Simulation summary

compound & space group & system & theory & remark & result \\
\hline
Cd5Zn5S8Se2 & Cm & Te substituting for Se (site 2 of 2), 1 in 4 & DD-r2SCANH & - & calculated widest DOS gap near the Fermi level EF 2.182 eV; calculated energy of the lowest unoccupied state relative to the highest occupied state 2.182 eV \\
Rh2HfY2 & P4/mbm & neutral Vac_Hf, 30-atom host supercell, chemical potentials taken from the elemental phases & r2SCAN & - & E_form 1.7 eV \\
Pd4La2P3(100) & I-4m2 & thickness t = 6.2 Å & r2SCAN & - & specific surface energy 1.4 J/m2 \\
Sn2Au9Ca3(001) & C2/m & thickness t = 13.4 Å & PBEsol & doubtful & average DOS within approximately ±0.2 eV of the Fermi level 0.380 states/eV per atom \\
In3AlAsSb3 & P3m1 & P substituting for As, 1 in 4 & r2SCAN & - & energy of substitution 0.2 eV \\
Sc6P2S3O & P-1 & neutral Vac_Sc (next to 3 P and 3 S), 36-atom host supercell, chemical potentials taken from the elemental phases & PBEsol & - & E_form 3.0 eV \\
V2TiN & P4/nmm & Zr_Ti, 1/8 substitution & r2SCAN & - & average DOS within approximately ±0.4 eV of the Fermi level 0.768 states/eV per atom \\
ZrAu2Al & P63/mmc & - & PBEsol & - & C33 246.4 GPa; C44 60.45 GPa; Voigt-Reuss-Hill Poisson ratio ν_VRH 0.334; vL (polycrystal) 4.415 km s⁻¹; S-wave velocity of the polycrystalline material 2.202 km s⁻¹; elastic Debye temperature θD 280.1 K \\
GaAl2N3 & C2/m & O substituting for N (site 1 of 4), 1 in 18 & r2SCAN & - & energy of substitution -0.3 eV \\
Nb2GeO6 & Cc & - & HSE06 & - & enthalpy of formation -2.4 eV atom⁻¹ \\
Cu2SrAs2(100) & P4/nmm & thickness t = 10.6 Å & r2SCAN & - & specific surface energy 0.8 J/m2 \\
HfTi4W & Cmmm & - & PET-MAD-S 1.6 (machine-learned potential) & - & enthalpy of formation 0.1 eV atom⁻¹ \\
BaSr2CaZr2Ti2O12 & R3m & - & SevenNet-l3i5 (machine-learned potential) & doubtful: the cell and its end members may not have kept one structure & BaSr3Zr2Ti2O12–BaCa3Zr2Ti2O12 mixing energy (R3m endmembers as reference) -1.113 meV per atom \\
SnPb3Te4 & Cmmm & Se_Te (next to 4 Pb and 2 Sn), 1/16 substitution & DD-PBE0 & doubtful: the cells may differ in a second way, such as a distortion that only some of them made, so their differences needn't come from the stated change & calculated widest DOS gap near the Fermi level EF 0.575 eV; calculated energy of the lowest unoccupied state relative to the highest occupied state 0.575 eV \\
Cu3AsS2Se2 & Fmm2 & P_As, 1/4 substitution & SG4 & - & average DOS within approximately ±0.4 eV of the Fermi level 0.286 states/eV per atom \\
SrZrO3 (strontium zirconate) & C2/c & (001) facet, thickness t = 11.1 Å & HSE12 & - & ionization potential (IP) 6.5 eV \\
GaPdBa & P213 & - & PBEsol & - & lowest zone-centre optic mode frequency (negative when imaginary) 42.57 cm^-1 \\
MnBa2B2O6 & C2/m & - & PBEsol & not the ground state & elastic Debye temperature θD 362.3 K \\
InMg2SbN4 & Pmn21 & Ge_Sb, 1/4 substitution & r2SCAN & - & net spin magnetisation per cell 1 Bohr magnetons; maximum atom-resolved spin moment 0.351 Bohr magnetons \\
HgMg2S3 & Fdd2 & In_Hg, 1/4 substitution & MACE-MPA-0 (machine-learned potential) & - & energy of substitution -0.6 eV \\
Ir4RuY5 & P4/mmm & - & r2SCAN & - & unit cell dimension a 3.425 angstrom; lattice constant c 16.90 angstrom; mass per unit volume 11.01 g/cm³; average nearest-neighbor distance 2.944 angstrom; shortest interatomic distance 2.933 angstrom \\
AgNi2IrO6 & R3 & - & r2SCAN & doubtful & enthalpy of formation -0.8 eV atom⁻¹ \\
Ga3In3Sc2N8 & Cm & neutral In_Ga (site 2 of 3), 32-atom simulation cell & HSE06 & - & calculated widest DOS gap near the Fermi level EF 2.218 eV; calculated energy of the lowest unoccupied state relative to the highest occupied state 2.218 eV \\
NiCu & I41/amd & (001) surface, 15.7 Å film & HSE06 & doubtful: it includes the strain energy of another functional's geometry & specific surface energy -0.3 J/m2 \\
La3P2S(11-20) & P-3m1 & thickness t = 10.5 Å & r2SCAN+SOC & - & average DOS within approximately ±0.2 eV of the Fermi level 0.235 states/eV per atom \\
Ga3PAs2 & C2221 & (110) surface, 5.3 Å film & HSE06 & doubtful: the cells may differ in a second way, such as a distortion that only some of them made, so their differences needn't come from the stated change & conduction band minimum below the vacuum level 3.2 eV \\
Sc3BiTe2 & I4/mmm & (001) surface, 8.8 Å film & r2SCAN & - & average DOS within approximately ±0.2 eV of the Fermi level 0.588 states/eV per atom \\
Nb3TiC2Ge2 & P3m1 & Zr substituting for Ti, 1 in 4 & PBEsol & - & average DOS within approximately ±0.4 eV of the Fermi level 0.462 states/eV per atom \\
KNa2Au3As2 & R-3m & Sr substituting for Na, 1 in 8 & PBEsol & doubtful & energy of substitution -0.9 eV \\
MoW3Nb(010) & Fmm2 & thickness t = 4.5 Å & r2SCAN+SOC & doubtful: it includes the strain energy of another functional's geometry & specific surface energy 3.1 J/m2 \\
Al8PAs5Sb2 & Cm & neutral Vac_Al (site 5 of 8), 32-atom host supercell, chemical potentials taken from the elemental phases & PET-OMat-S (machine-learned potential) & - & E_form 2.6 eV \\
Mo3TaTi(010) & Fmm2 & thickness t = 9.1 Å & BEEF-vdW & doubtful: it includes the strain energy of another functional's geometry & specific surface energy 2.5 J/m2 \\